Calculated properties

Calculations on trigonal CdHgZnTe3 (space group P3m1) (under biaxial strain of -2.4% in the (0001) plane) with PBEsol yield an energy relative to the unstrained cell of 9.308 meV/atom and a mean in-plane stress, positive in tension of -1.972 GPa.
With MACE-MPA-0 (machine-learned potential), we obtain for monoclinic Na5InGe2 (space group P2_1/m) (uniaxial strain ε = +0.8% along [100]) an energy relative to the unstrained cell of 0.128 meV/atom and a uniaxial stress, positive in tension of 0.179 GPa.
With SevenNet-l3i5 (machine-learned potential), we obtain for trigonal MgCo6Si4Ge2 (space group P3m1) (under biaxial strain of +1% in the (0001) plane) an energy relative to the unstrained cell of 2.419 meV/atom and a mean in-plane stress, positive in tension of 3.055 GPa.
With MACE-MPA-0 (machine-learned potential), we obtain for InGaAsSb (space group R3m) (+3.6% biaxial strain in the (0001) plane) an energy relative to the unstrained cell of 22.21 meV/atom and a mean in-plane stress, positive in tension of 3.221 GPa.
With SevenNet-l3i5 (machine-learned potential), we obtain for tetragonal Sr2PtTeO6 (space group I4/m) (+1.5% biaxial (100) strain at constant perpendicular cell length) an energy relative to the unstrained cell of 6.035 meV/atom and a mean in-plane stress, positive in tension of 4.020 GPa.
Calculations on trigonal magnesium antimonide (space group P-3m1) (+1% biaxial (11-20) strain at constant perpendicular cell length) with PBEsol yield an energy relative to the unstrained cell of 1.626 meV/atom and a mean in-plane stress, positive in tension of 0.994 GPa.
With vdW-DF-cx+U, we obtain for orthorhombic ordered Mg0.5Zn0.5O (space group Cmmm) (+1.6% biaxial (001) strain at constant perpendicular cell length) an energy relative to the unstrained cell of 3.973 meV/atom and a mean in-plane stress, positive in tension of 3.570 GPa.
Calculations on trigonal titanium dioxide (space group P3_221) (under biaxial strain of -0.8% in the (0001) plane) with Buckingham (force field) yield an energy relative to the unstrained cell of 0.310 meV/atom and a mean in-plane stress, positive in tension of -0.297 GPa.
Calculations on rhombohedral ordered Ge0.6Si0.4 (space group R-3m) (under biaxial strain of +2.4% in the (0001) plane) with PBEsol yield an energy relative to the unstrained cell of 13.63 meV/atom and a mean in-plane stress, positive in tension of 4.132 GPa.
Calculations on tetragonal ordered Ge0.5Si0.5O2 (space group P-42_1m) (+2.4% biaxial (100) strain at constant perpendicular cell length) with rigid-ion Morse (force field) yield an energy relative to the unstrained cell of 22.03 meV/atom and a mean in-plane stress, positive in tension of 15.70 GPa.
Calculations on trigonal ordered In0.25Ga0.625Al0.125P (space group P3m1) (uniaxial strain ε = +3% along [1-100]) with PET-OMAD-S (machine-learned potential) yield an energy relative to the unstrained cell of 6.098 meV/atom and a uniaxial stress, positive in tension of 3.068 GPa.
Calculations on trigonal Ta2V3CN4 (space group P3m1) (under biaxial strain of +2.4% in the (10-10) plane) with PET-OMat-S (machine-learned potential) yield an energy relative to the unstrained cell of 25.36 meV/atom and a mean in-plane stress, positive in tension of 16.47 GPa.
With PET-MAD-S 1.6 (machine-learned potential), we obtain for orthorhombic PbSiGe2 (space group Pmm2) (uniaxial strain ε = -0.8% along [100]) an energy relative to the unstrained cell of 0.407 meV/atom and a uniaxial stress, positive in tension of -0.615 GPa.
With LAK, we obtain for cubic scandium nitride (under biaxial strain of +1.2% in the (001) plane) an energy relative to the unstrained cell of 2.805 meV/atom and a mean in-plane stress, positive in tension of 4.595 GPa.
Calculations on Hf2SSe3 (space group P3m1) (+2% biaxial strain in the (0001) plane, other dimensions held) with PBE+D3(BJ) yield an energy relative to the unstrained cell of 8.350 meV/atom and a mean in-plane stress, positive in tension of 2.804 GPa.
Calculations on Ba3AlAs3 (space group Cmce) (+0.75% shear strain between [010] and [001]) with MACE-MPA-0 (machine-learned potential) yield an energy relative to the unstrained cell of 0.092 meV/atom and a shear stress of 0.119 GPa.
Calculations on FeSi-type RuGe (+2% biaxial (111) strain at constant perpendicular cell length) with PBEsol yield an energy relative to the unstrained cell of 15.70 meV/atom and a mean in-plane stress, positive in tension of 8.529 GPa.
Calculations on CsPbCl2Br (space group P4/mmm) (+2.4% biaxial strain in the (100) plane, other dimensions held) with PBEsol+D3(BJ) yield an energy relative to the unstrained cell of 7.901 meV/atom and a mean in-plane stress, positive in tension of 1.439 GPa.
With GFN1-xTB (tight binding), we obtain for cubic Cu3AgBr4 (space group P-43m) (under biaxial strain of +1% in the (001) plane) an energy relative to the unstrained cell of 0.491 meV/atom and a mean in-plane stress, positive in tension of 0.299 GPa.
Calculations on rhombohedral GeSiCSn (space group R3m) (uniaxial strain ε = +2% along [0001]) with MACE-MPA-0 (machine-learned potential) yield an energy relative to the unstrained cell of 3.033 meV/atom and a uniaxial stress, positive in tension of 2.489 GPa.
Calculations on trigonal ordered HgS0.5Se0.5 (space group P3m1) (under biaxial strain of +1% in the (0001) plane) with SevenNet-0 (machine-learned potential) yield an energy relative to the unstrained cell of 1.204 meV/atom and a mean in-plane stress, positive in tension of 0.661 GPa.
Calculations on YSc2AlN4 (space group Cm) (-1% biaxial strain in the (001) plane) with SevenNet-l3i5 (machine-learned potential) yield an energy relative to the unstrained cell of 2.688 meV/atom and a mean in-plane stress, positive in tension of -3.635 GPa.
With PET-MAD-S 1.6 (machine-learned potential), we obtain for RbNaLi2O2 (space group Pmn21) (-1.2% uniaxial strain along [001]) an energy relative to the unstrained cell of 0.189 meV/atom and a uniaxial stress, positive in tension of -0.343 GPa.
With PBE, we obtain for rhombohedral Cs4BaBr6 (space group R-3c) (uniaxial strain ε = +3.6% along [11-20]) an energy relative to the unstrained cell of 1.608 meV/atom and a uniaxial stress, positive in tension of 0.297 GPa.
Calculations on a 2D form of W2MoS4Se2 (-3% in-plane biaxial strain) with GFN1-xTB (tight binding) yield an energy relative to the unstrained cell of 22.25 meV/atom and a mean in-plane stress, positive in tension of -4.140 N/m.
Calculations on Se (space group P3121) (-1% biaxial strain in the (0001) plane) with LDA yield an energy relative to the unstrained cell of 0.824 meV/atom and a mean in-plane stress, positive in tension of -0.487 GPa.
With PET-OMAD-S (machine-learned potential), we obtain for 2H-silicon carbide (space group P6_3mc) (under biaxial strain of +3% in the (0001) plane) an energy relative to the unstrained cell of 32.77 meV/atom and a mean in-plane stress, positive in tension of 15.83 GPa.
Calculations on monoclinic Mg3Cd4SeTe6 (space group Cm) (+2% biaxial (001) strain at constant perpendicular cell length) with PBEsol+D3 yield an energy relative to the unstrained cell of 7.668 meV/atom and a mean in-plane stress, positive in tension of 1.843 GPa.
Calculations on tetragonal Ti5Co11 (space group P4mm) (under biaxial strain of -0.8% in the (100) plane) with PET-OMat-S (machine-learned potential) yield an energy relative to the unstrained cell of 0.933 meV/atom and a mean in-plane stress, positive in tension of -1.571 GPa.
With SevenNet-l3i5 (machine-learned potential), we obtain for stishovite (SiO2) (space group P42/mnm) (+4.5% shear strain between [001] and [110]) an energy relative to the unstrained cell of 9.689 meV/atom and a shear stress of 8.555 GPa.
With PBE+D3(BJ), we obtain for tetragonal Be3MgO4 (space group I-42m) (under biaxial strain of -0.5% in the (100) plane) an energy relative to the unstrained cell of 0.343 meV/atom and a mean in-plane stress, positive in tension of -1.385 GPa.
Calculations on monoclinic ordered Sc0.25Ga0.25Al0.5N (space group Cm) (+2.4% biaxial (010) strain at constant perpendicular cell length) with PBE yield an energy relative to the unstrained cell of 15.91 meV/atom and a mean in-plane stress, positive in tension of 8.702 GPa.